Q: What does HSE06 give for rhombohedral CdZrO₃ in R-3c, rhombohedral?
A: The calculated energy gap is 4.06 eV.

Q: What does ωB97X give for Ag2CuPO4 in P1 (+1.6% uniaxial strain along [001])?
A: The calculated energy gap is 6.82 eV.

Q: What does BEEF-vdW give for Hf2PdNi3Al2 in P3m1 (-1% uniaxial strain along [11-20])?
A: The calculated energy gap is 0.00 eV.

Q: What does TPSSh give for ZnO ([11-20]–[1-100] shear strain: +0.75%)?
A: The calculated energy gap is 1.71 eV.
When unstrained ZnO (P63mc) is measured, the band gap is 3.2 eV (bulk).

Q: What does r²SCAN give for nickeline (NiAs) (ε_biax = +1.5% in the (0001) plane)?
A: The calculated energy gap is 0.00 eV.
Experiment gives unstrained NiAs (niccolite, P63/mmc) a band gap of 0 eV (metallic, no gap).

Task: estimate the evGW0@PBEsol result for orthorhombic PF₃ in Ama2, orthorhombic (at 4 GPa).
Answer: calculated energy gap 9.90 eV

Q: What does HSE06 give for cubic RhAl₂ in Fm-3m, cubic?
A: The calculated energy gap is 0.00 eV.

Q: What does PBEsol give for orthorhombic Ta₃Fe₅ in Cmmm, orthorhombic?
A: The calculated energy gap is 0.00 eV.

Q: What does TASK give for C18H10Cl2 in P-1 (at 6 GPa)?
A: The calculated energy gap is 0.97 eV.

Q: What does DD-RSH-CAM give for B6NP5 in Pmm2 (+1.5% biaxial strain in the (001) plane)?
A: The calculated energy gap is 1.60 eV.

Q: What does HSE06 give for tetragonal VNi in I4₁/amd, tetragonal?
A: The calculated energy gap is 0.00 eV.

Task: estimate the PBEsol result for monoclinic Ti₃Co₂Ni in C2/c, monoclinic (uniaxially strained by -1.5% along [001]).
Answer: calculated energy gap 0.00 eV

Task: estimate the PBEsol result for tetragonal SiO₂ in P4₂/mnm, tetragonal (lattice parameters set to GeO₂ values).
Answer: calculated energy gap 2.55 eV
When unstrained SiO2 (amorphous, fused silica) is measured, the band gap is 8.9 eV.

Task: estimate the r2SCAN+D3(BJ) result for 1T-TaS₂ (-2.25% strain along [11-20], no Poisson relaxation).
Answer: calculated energy gap 0.00 eV

Q: What does SCAN+rVV10 give for BaTa4O6 in P4/mmm?
A: The calculated energy gap is 0.00 eV.

Q: What does AM05 give for orthorhombic In₂Al₂As₃Sb in Fmm2, orthorhombic (lattice parameters set to In₂Ga₂As₃Sb values)?
A: The calculated energy gap is 0.46 eV.